Computed values

Compound, Space group, Case, Method, Surface energy of the lowest termination of the easiest face at the B-rich limit [J/m²], Work function of the lowest termination of the easiest face at the B-rich limit [eV]
Sc2TiIr5B2, P4/mbm, -, r2SCAN, 2.17, 3.84
hafnium monoboride, R-3m, rich: B, r2SCAN, 2.02, 4.88
W3B2, P4/mbm, -, r2SCAN, 2.83, 4.82
W3B, Cmcm, -, r2SCAN, 3.02, 4.82